DFT results

* Si2N2O (space group #36), pair made of Al replacing Si and F replacing O (AlSi–FO), charge -1, spin 1/2, about C1 symmetry, nucleus: N with 3 Si at 1.72 to 1.75 Å, 1.75 Å from the atom with the most spin: PBEsol on HSE06 geometries (remark: this charge is never the stable one) isotropic part of the nitrogen-14 hyperfine tensor 8.69 MHz, axial part b of the ¹⁴N hyperfine interaction (A∥ = a_iso + 2b) 1.10 MHz, ¹⁴N nuclear quadrupole coupling constant -2.23 MHz, spin density integrated over the atom's Voronoi cell 0.024 electrons
* SiH2I2* → SiHI2* + H* over Si-terminated Mo3Si(110) in the presence of 3.0 CO per nm², surface cell area 1.35 nm²: harmonic transition-state theory on rev-vdW-DF2 (remark: this method missed its lab check on clean surfaces' barriers; it may split as it lands) 200 °C forward rate constant, log10(k/s⁻¹) 12.3, 300 °C forward rate constant, log10(k/s⁻¹) 12.5, 400 °C forward rate constant, log10(k/s⁻¹) 12.6